{"compound": "Pa₄PuO₁₀", "space_group": "R-3m, No. 166", "method": "DFT-r2SCAN", "plasma energy ħω_p [eV]": 1.34, "Fermi velocity v_F (rms) [×10⁵ m/s]": 1.53, "electrical resistivity times electron MFP [×10⁻¹⁶ Ω m²]": 46.0, "smallest principal plasma frequency [eV]": 0.56, "plasma frequency along the direction where it is highest [eV]": 1.60, "resistivity–mean free path product along the best axis [×10⁻¹⁶ Ω m²]": 33.7}
{"compound": "Y₅Si₂Se₂", "space_group": "Cmce, No. 64", "method": "DFT-r2SCAN", "plasma energy ħω_p [eV]": 2.11, "Fermi velocity v_F (rms) [×10⁵ m/s]": 2.54, "electrical resistivity times electron MFP [×10⁻¹⁶ Ω m²]": 30.4, "smallest principal plasma frequency [eV]": 1.83, "plasma frequency along the direction where it is highest [eV]": 2.35, "resistivity–mean free path product along the best axis [×10⁻¹⁶ Ω m²]": 25.2}
{"compound": "PuPd2GeSi", "space_group": "I4mm", "method": "DFT-r2SCAN", "plasma energy ħω_p [eV]": 3.03, "Fermi velocity v_F (rms) [×10⁵ m/s]": 2.76, "electrical resistivity times electron MFP [×10⁻¹⁶ Ω m²]": 16.3, "smallest principal plasma frequency [eV]": 2.85, "plasma frequency along the direction where it is highest [eV]": 3.12, "resistivity–mean free path product along the best axis [×10⁻¹⁶ Ω m²]": 16.2}
{"compound": "Sc3CuZn", "space_group": "Cmcm", "method": "DFT-r2SCAN", "plasma energy ħω_p [eV]": 3.18, "Fermi velocity v_F (rms) [×10⁵ m/s]": 3.39, "electrical resistivity times electron MFP [×10⁻¹⁶ Ω m²]": 17.8, "smallest principal plasma frequency [eV]": 0.92, "plasma frequency along the direction where it is highest [eV]": 3.87, "resistivity–mean free path product along the best axis [×10⁻¹⁶ Ω m²]": 12.3}